Relaxed structures from a DFT study of interstitial As at the 90° Shockley partial in Si (Fd-3m)

They can include metastable forms and reference structures, such as a clean host or a free molecule. Learned potentials proposed many of the starting structures, and made any amorphous part.

The defect in the dipole's cell (AsSi576, charge +1), relaxed in r2SCAN:
577
Lattice="18.8602 -18.9094 0.0129 21.0645 18.9094 -0.0214 0 0 15.3992" pbc="T T T"
Si 19.656 -16.151 0.017
Si 21.842 -15.352 0.017
Si 21.743 -12.997 0.01
Si 17.316 -12.189 0.01
Si 23.925 -12.174 0.007
Si 10.557 -9.857 0.008
Si 17.27 -9.825 0.007
Si 23.886 -9.837 0.002
Si 19.492 -9.048 0.006
Si 19.51 -6.688 0.007
Si 8.259 -5.888 0.006
Si 15.068 -5.889 0.002
Si 21.735 -5.905 0.003
Si 28.315 -3.685 -0.004
Si 34.788 -3.584 -0.006
Si 15.159 -3.524 0.002
Si 21.826 -3.545 0.003
Si 30.488 -2.864 0.008
Si 3.686 -2.763 0.019
Si 17.43 -2.749 0.004
Si 17.726 -0.399 0.012
Si 1.107 0.398 0.036
Si 19.966 0.402 0.002
Si 27.085 2.637 0
Si 7.347 2.788 -0.001
Si 20.26 2.75 0.007
Si 34.065 2.763 -0.011
Si 13.744 2.9 0.014
Si 29.415 3.374 0.017
Si 22.515 3.539 0.01
Si 15.951 3.618 0.006
Si 36.273 3.575 -0.01
Si 29.403 5.789 0.008
Si 22.623 5.897 0.004
Si 16.014 5.954 0.003
Si 18.225 6.72 0.001
Si 24.873 6.661 0.01
Si 31.636 6.655 -0.008
Si 24.899 9.031 0.002
Si 18.246 9.066 0
Si 13.847 9.829 -0.003
Si 27.135 9.811 0.011
Si 20.456 9.853 -0.004
Si 13.824 12.162 -0.001
Si 20.422 12.209 -0.007
Si 27.107 12.191 -0.001
Si 16.006 12.978 -0.011
Si 22.634 12.992 -0.006
Si 22.542 15.35 -0.007
Si 18.098 16.149 -0.014
Si 3.367 -0.402 0.083
Si 7.635 0.425 0.07
Si 13.34 0.619 0.262
Si 11.132 0.62 1.255
Si 11.714 -3.425 1.803
Si 31.292 0.371 1.79
Si 10.581 2.872 1.758
Si 16.346 -16.132 1.94
Si 18.546 -15.341 1.944
Si 18.433 -12.986 1.937
Si 25.031 -12.96 1.919
Si 13.964 -12.191 1.936
Si 20.637 -12.205 1.934
Si 20.587 -9.853 1.93
Si 13.923 -9.818 1.926
Si 27.186 -9.818 1.9
Si 22.791 -9.068 1.93
Si 29.405 -9.09 1.918
Si 9.435 -9.048 1.937
Si 16.155 -9.034 1.936
Si 29.389 -6.768 1.92
Si 16.171 -6.666 1.938
Si 22.794 -6.727 1.929
Si 9.434 -6.642 1.926
Si 25.001 -5.973 1.918
Si 31.581 -5.981 1.932
Si 18.414 -5.895 1.935
Si 11.684 -5.825 1.866
Si 25.028 -3.641 1.917
Si 31.557 -3.645 1.928
Si 4.838 -3.542 1.947
Si 18.507 -3.534 1.94
Si 27.23 -2.953 1.928
Si 33.705 -2.792 1.925
Si 14.048 -2.698 1.906
Si 20.756 -2.749 1.931
Si 21.024 -0.398 1.924
Si 33.481 -0.436 1.892
Si 23.293 0.385 1.881
Si 37.733 0.417 1.919
Si 23.627 2.729 1.921
Si 30.677 2.669 1.928
Si 4.087 2.759 1.933
Si 16.965 2.763 1.932
Si 25.935 3.459 1.913
Si 32.894 3.541 1.92
Si 6.237 3.607 1.903
Si 19.192 3.552 1.931
Si 12.714 3.736 1.917
Si 26.005 5.84 1.919
Si 19.298 5.907 1.925
Si 32.804 5.905 1.918
Si 12.737 6.043 1.923
Si 28.274 6.586 1.94
Si 21.524 6.697 1.924
Si 8.348 6.769 1.857
Si 14.947 6.758 1.927
Si 28.28 9 1.929
Si 14.947 9.09 1.929
Si 21.557 9.057 1.921
Si 23.785 9.838 1.922
Si 17.149 9.862 1.92
Si 17.111 12.206 1.915
Si 23.759 12.204 1.92
Si 19.306 12.998 1.916
Si 25.983 12.999 1.922
Si 19.211 15.351 1.91
Si 21.401 16.145 1.913
Si 21.099 18.505 1.924
Si 7.059 -2.71 1.954
Si 27.599 -0.662 2.008
Si 14.52 -0.37 2.005
Si 4.494 0.412 2.003
Si 16.734 0.409 1.958
Si 6.803 -0.342 2.107
Si 29.734 -0.681 3.072
Si 11.232 -0.341 3.46
Si 9.475 3.687 3.694
Si 26.084 -9.08 3.835
Si 12.78 -9.028 3.844
Si 26.07 -6.756 3.846
Si 12.788 -6.63 3.823
Si 28.265 -3.759 3.848
Si 34.804 -3.577 3.847
Si 30.396 -2.875 3.81
Si 10.655 -2.649 3.751
Si 24.252 -0.424 3.839
Si 26.482 0.313 3.822
Si 34.466 0.427 3.817
Si 13.687 2.787 3.822
Si 34.063 2.77 3.847
Si 22.522 3.538 3.84
Si 15.992 5.918 3.847
Si 22.632 5.901 3.842
Si 9.456 6.012 3.76
Si 31.626 6.634 3.846
Si 18.208 6.697 3.846
Si 24.884 6.668 3.835
Si 11.648 6.78 3.845
Si 18.235 9.049 3.84
Si 24.916 9.046 3.838
Si 11.639 9.1 3.847
Si 20.446 9.841 3.844
Si 27.158 9.84 3.841
Si 20.413 12.197 3.839
Si 27.15 12.237 3.839
Si 16.01 12.986 3.84
Si 22.623 12.982 3.841
Si 22.523 15.34 3.838
Si 18.112 16.155 3.838
Si 19.663 -16.145 3.871
Si 21.847 -15.344 3.87
Si 15.101 -12.978 3.862
Si 21.742 -12.994 3.861
Si 17.318 -12.194 3.864
Si 23.933 -12.199 3.855
Si 10.55 -9.871 3.86
Si 23.885 -9.858 3.853
Si 17.272 -9.834 3.859
Si 19.493 -9.055 3.858
Si 19.51 -6.697 3.857
Si 28.288 -6.063 3.858
Si 15.048 -5.866 3.862
Si 21.731 -5.911 3.856
Si 8.322 -5.81 3.859
Si 21.818 -3.557 3.858
Si 15.115 -3.49 3.868
Si 8.31 -3.394 3.851
Si 3.66 -2.771 3.861
Si 24.042 -2.779 3.852
Si 17.405 -2.738 3.865
Si 3.347 -0.409 3.869
Si 17.699 -0.388 3.92
Si 36.7 -0.391 3.854
Si 1.117 0.405 3.851
Si 13.427 0.429 3.898
Si 19.964 0.401 3.872
Si 27.018 2.633 3.853
Si 20.267 2.751 3.852
Si 7.304 2.893 3.854
Si 29.405 3.276 3.882
Si 15.901 3.564 3.851
Si 36.276 3.573 3.85
Si 29.398 5.732 3.868
Si 13.844 9.863 3.852
Si 13.817 12.201 3.857
Si 7.713 0.603 4.122
Si 9.913 0.61 5.124
Si 29.575 -0.244 5.26
Si 10.453 2.854 5.625
Si 11.703 -3.435 5.737
Si 33.483 -0.431 5.737
Si 12.664 3.589 5.749
Si 8.364 6.75 5.71
Si 16.342 -16.14 5.802
Si 18.543 -15.345 5.8
Si 18.434 -12.988 5.793
Si 25.031 -12.945 5.793
Si 13.954 -12.203 5.785
Si 20.639 -12.203 5.789
Si 13.915 -9.827 5.77
Si 20.59 -9.849 5.785
Si 27.197 -9.826 5.755
Si 9.43 -9.053 5.783
Si 22.797 -9.061 5.778
Si 29.404 -9.063 5.785
Si 16.15 -9.046 5.781
Si 9.431 -6.651 5.782
Si 16.17 -6.679 5.777
Si 22.802 -6.716 5.782
Si 29.393 -6.741 5.795
Si 25.013 -5.952 5.776
Si 18.412 -5.905 5.78
Si 31.566 -5.907 5.777
Si 11.676 -5.832 5.76
Si 4.822 -3.56 5.776
Si 25.058 -3.616 5.786
Si 18.507 -3.547 5.78
Si 31.526 -3.549 5.789
Si 27.28 -2.926 5.79
Si 20.752 -2.754 5.782
Si 33.704 -2.786 5.762
Si 7.029 -2.713 5.767
Si 14.008 -2.692 5.816
Si 27.375 -0.589 5.781
Si 21.018 -0.403 5.79
Si 4.33 0.405 5.822
Si 16.574 0.416 5.846
Si 23.245 0.401 5.775
Si 37.784 0.417 5.765
Si 23.598 2.744 5.77
Si 4.092 2.77 5.782
Si 16.951 2.758 5.779
Si 19.187 3.545 5.773
Si 25.888 3.499 5.754
Si 32.891 3.518 5.789
Si 6.247 3.629 5.799
Si 12.708 5.934 5.753
Si 19.296 5.904 5.77
Si 25.984 5.868 5.763
Si 32.791 5.89 5.776
Si 28.25 6.614 5.763
Si 14.915 6.716 5.767
Si 21.526 6.688 5.768
Si 21.557 9.048 5.765
Si 28.27 9.014 5.761
Si 14.931 9.061 5.768
Si 17.142 9.833 5.762
Si 23.785 9.825 5.764
Si 17.115 12.177 5.753
Si 23.753 12.191 5.762
Si 19.308 12.988 5.764
Si 25.975 12.983 5.761
Si 19.22 15.343 5.761
Si 21.412 16.143 5.768
Si 21.161 18.512 5.774
Si 6.536 -0.377 5.88
Si 14.255 -0.33 5.945
Si 30.647 2.68 5.891
Si 31.386 0.433 6.403
Si 9.817 -0.373 7.307
Si 10.404 -2.682 7.594
Si 9.472 3.676 7.583
Si 9.448 5.999 7.635
Si 19.669 -16.148 7.724
Si 21.852 -15.345 7.721
Si 15.083 -12.993 7.715
Si 21.753 -12.988 7.713
Si 17.304 -12.199 7.716
Si 23.935 -12.16 7.71
Si 10.548 -9.867 7.712
Si 17.262 -9.836 7.711
Si 23.902 -9.819 7.705
Si 12.783 -9.052 7.695
Si 19.486 -9.053 7.709
Si 26.109 -9.038 7.68
Si 12.808 -6.667 7.672
Si 19.503 -6.694 7.71
Si 26.121 -6.699 7.698
Si 8.257 -5.888 7.704
Si 15.061 -5.894 7.703
Si 21.728 -5.908 7.708
Si 28.337 -5.934 7.716
Si 21.815 -3.551 7.711
Si 28.388 -3.588 7.741
Si 34.805 -3.628 7.673
Si 8.183 -3.514 7.695
Si 15.154 -3.528 7.703
Si 3.687 -2.766 7.718
Si 17.424 -2.752 7.705
Si 24.042 -2.763 7.708
Si 17.719 -0.401 7.714
Si 24.275 -0.407 7.704
Si 36.749 -0.408 7.683
Si 19.954 0.404 7.704
Si 26.515 0.378 7.705
Si 34.531 0.362 7.663
Si 26.977 2.706 7.687
Si 34.036 2.704 7.722
Si 7.349 2.788 7.698
Si 20.257 2.752 7.703
Si 13.748 2.898 7.711
Si 29.307 3.429 7.728
Si 22.511 3.541 7.701
Si 15.954 3.619 7.701
Si 36.247 3.554 7.708
Si 29.356 5.824 7.702
Si 22.621 5.899 7.698
Si 16.015 5.957 7.694
Si 31.608 6.639 7.698
Si 11.652 6.741 7.673
Si 18.228 6.72 7.696
Si 24.871 6.662 7.695
Si 24.897 9.031 7.693
Si 11.646 9.063 7.677
Si 18.247 9.067 7.692
Si 20.459 9.847 7.692
Si 27.135 9.806 7.692
Si 13.839 9.858 7.684
Si 13.808 12.201 7.689
Si 20.424 12.202 7.689
Si 27.106 12.187 7.688
Si 16.016 12.949 7.672
Si 22.636 12.985 7.691
Si 22.543 15.344 7.691
Si 18.107 16.136 7.68
Si 30.598 -2.811 7.813
Si 3.382 -0.403 7.79
Si 1.132 0.401 7.751
Si 7.635 0.425 7.77
Si 13.347 0.617 7.96
Si 31.199 -0.616 8.488
Si 11.136 0.618 8.952
Si 11.713 -3.423 9.503
Si 33.391 -0.612 9.457
Si 10.584 2.87 9.456
Si 16.348 -16.144 9.642
Si 18.546 -15.342 9.643
Si 18.435 -12.986 9.636
Si 25.033 -12.962 9.619
Si 13.904 -12.253 9.635
Si 20.641 -12.197 9.634
Si 13.893 -9.861 9.626
Si 20.597 -9.842 9.63
Si 27.187 -9.824 9.599
Si 16.131 -9.061 9.636
Si 29.404 -9.103 9.613
Si 9.43 -9.041 9.636
Si 22.804 -9.045 9.63
Si 29.396 -6.786 9.619
Si 16.156 -6.685 9.639
Si 22.82 -6.696 9.629
Si 9.433 -6.637 9.625
Si 18.4 -5.907 9.636
Si 25.034 -5.917 9.62
Si 11.682 -5.822 9.565
Si 25.107 -3.567 9.625
Si 4.838 -3.549 9.646
Si 18.495 -3.543 9.642
Si 33.761 -2.912 9.631
Si 20.741 -2.752 9.636
Si 27.321 -2.799 9.65
Si 14.047 -2.696 9.607
Si 20.981 -0.397 9.646
Si 27.526 -0.442 9.607
Si 23.226 0.403 9.633
Si 37.742 0.406 9.625
Si 23.598 2.745 9.631
Si 4.093 2.757 9.634
Si 16.969 2.766 9.631
Si 32.741 3.381 9.626
Si 25.892 3.504 9.639
Si 6.24 3.606 9.603
Si 19.197 3.554 9.634
Si 12.717 3.732 9.615
Si 32.727 5.799 9.617
Si 19.3 5.91 9.625
Si 25.983 5.874 9.629
Si 12.741 6.039 9.62
Si 28.246 6.632 9.643
Si 21.529 6.694 9.627
Si 8.348 6.764 9.556
Si 14.949 6.759 9.616
Si 28.267 9.027 9.626
Si 14.947 9.092 9.613
Si 21.558 9.054 9.622
Si 23.788 9.83 9.622
Si 17.152 9.855 9.617
Si 17.115 12.197 9.614
Si 23.759 12.197 9.62
Si 19.31 12.988 9.614
Si 25.984 12.991 9.619
Si 19.212 15.338 9.609
Si 21.401 16.138 9.612
Si 21.107 18.499 9.629
Si 31.59 -6.024 9.675
Si 31.585 -3.708 9.714
Si 7.058 -2.712 9.654
Si 14.524 -0.368 9.708
Si 4.499 0.41 9.71
Si 16.739 0.411 9.664
Si 30.374 2.663 9.699
Si 6.806 -0.344 9.81
Si 29.71 0.38 9.914
Si 11.232 -0.34 11.159
Si 34.334 0.349 11.434
Si 9.476 3.681 11.392
Si 23.888 -9.857 11.55
Si 26.085 -9.077 11.53
Si 12.777 -9.027 11.541
Si 26.078 -6.751 11.54
Si 12.788 -6.628 11.52
Si 28.292 -6.054 11.534
Si 28.309 -3.75 11.542
Si 24.049 -2.761 11.546
Si 10.655 -2.647 11.451
Si 36.62 -0.412 11.502
Si 26.502 0.357 11.534
Si 34.016 2.712 11.521
Si 13.688 2.788 11.523
Si 36.236 3.542 11.529
Si 15.903 3.566 11.549
Si 15.993 5.92 11.543
Si 9.456 6.004 11.457
Si 31.613 6.641 11.545
Si 18.209 6.7 11.549
Si 11.648 6.768 11.541
Si 11.641 9.085 11.541
Si 18.234 9.052 11.545
Si 20.447 9.839 11.546
Si 20.412 12.195 11.542
Si 27.148 12.24 11.544
Si 22.623 12.978 11.542
Si 22.521 15.335 11.539
Si 18.116 16.144 11.538
Si 19.666 -16.149 11.566
Si 21.849 -15.345 11.567
Si 15.08 -13.003 11.552
Si 21.743 -12.994 11.558
Si 17.302 -12.208 11.557
Si 23.933 -12.198 11.552
Si 10.55 -9.866 11.555
Si 17.265 -9.845 11.554
Si 19.488 -9.059 11.554
Si 19.51 -6.699 11.553
Si 15.047 -5.866 11.561
Si 21.732 -5.906 11.552
Si 8.321 -5.807 11.56
Si 21.825 -3.551 11.552
Si 34.826 -3.619 11.579
Si 15.114 -3.489 11.568
Si 8.309 -3.393 11.551
Si 30.444 -2.88 11.613
Si 3.658 -2.776 11.561
Si 17.402 -2.737 11.567
Si 3.344 -0.414 11.573
Si 17.697 -0.385 11.635
Si 24.276 -0.408 11.552
Si 1.112 0.4 11.557
Si 13.427 0.431 11.599
Si 19.962 0.404 11.604
Si 26.985 2.688 11.58
Si 20.268 2.754 11.564
Si 7.305 2.888 11.554
Si 29.316 3.446 11.638
Si 22.524 3.541 11.566
Si 29.359 5.834 11.593
Si 22.631 5.904 11.555
Si 24.882 6.673 11.56
Si 24.914 9.049 11.551
Si 13.855 9.82 11.555
Si 27.154 9.846 11.552
Si 13.839 12.142 11.572
Si 16.021 12.953 11.554
Si 7.715 0.599 11.824
Si 29.854 -0.629 12.018
Si 9.914 0.609 12.825
Si 27.716 -0.627 13.268
Si 10.453 2.853 13.326
Si 27.191 -9.838 13.448
Si 11.704 -3.432 13.436
Si 27.277 -2.914 13.449
Si 33.449 -0.439 13.435
Si 37.712 0.402 13.436
Si 8.36 6.741 13.406
Si 16.33 -16.146 13.478
Si 18.534 -15.352 13.487
Si 18.428 -12.993 13.484
Si 25.028 -12.951 13.49
Si 13.958 -12.195 13.475
Si 20.634 -12.207 13.483
Si 20.588 -9.852 13.48
Si 13.921 -9.821 13.464
Si 22.794 -9.063 13.473
Si 29.399 -9.081 13.474
Si 9.432 -9.047 13.483
Si 16.155 -9.041 13.476
Si 29.386 -6.764 13.475
Si 16.175 -6.675 13.474
Si 22.803 -6.717 13.475
Si 9.433 -6.647 13.48
Si 31.584 -5.995 13.493
Si 18.417 -5.901 13.477
Si 25.011 -5.949 13.464
Si 11.678 -5.829 13.459
Si 31.55 -3.668 13.497
Si 4.821 -3.561 13.478
Si 25.065 -3.612 13.469
Si 18.514 -3.543 13.476
Si 33.69 -2.797 13.47
Si 7.028 -2.714 13.468
Si 14.008 -2.69 13.517
Si 20.76 -2.749 13.477
Si 21.061 -0.401 13.506
Si 4.329 0.403 13.521
Si 23.311 0.392 13.513
Si 31.264 0.379 13.497
Si 23.616 2.74 13.495
Si 30.661 2.69 13.495
Si 4.089 2.767 13.48
Si 16.948 2.762 13.482
Si 19.185 3.548 13.481
Si 25.907 3.49 13.512
Si 32.884 3.531 13.462
Si 6.245 3.624 13.496
Si 12.663 3.589 13.45
Si 12.707 5.934 13.455
Si 19.294 5.907 13.475
Si 25.991 5.864 13.492
Si 32.801 5.899 13.462
Si 28.246 6.644 13.508
Si 14.919 6.702 13.472
Si 21.524 6.691 13.477
Si 14.939 9.04 13.476
Si 28.267 9.034 13.485
Si 21.555 9.051 13.472
Si 17.142 9.832 13.474
Si 23.783 9.828 13.473
Si 17.116 12.178 13.476
Si 23.752 12.193 13.467
Si 19.306 12.992 13.468
Si 25.974 12.983 13.467
Si 19.218 15.348 13.467
Si 21.409 16.144 13.468
Si 21.115 18.508 13.461
Si 6.535 -0.379 13.581
Si 14.251 -0.328 13.648
Si 16.568 0.419 13.552
Si 9.817 -0.374 15.008
Si 10.405 -2.683 15.294
As 30.144 -0.49 15.342
Si 26.838 0.265 15.338
Si 9.47 3.677 15.283
Si 9.445 5.999 15.335
Si 15.098 -12.972 15.405
Si 26.092 -9.066 15.374
Si 12.793 -9.043 15.391
Si 12.813 -6.66 15.369
Si 26.088 -6.737 15.386
Si 28.301 -6.004 15.396
Si 8.184 -3.514 15.396
Si 24.055 -2.758 15.391
Si 24.467 -0.42 15.391
Si 36.7 -0.396 15.385
Si 34.479 0.414 15.355
Si 11.648 6.744 15.375
Si 11.641 9.067 15.378
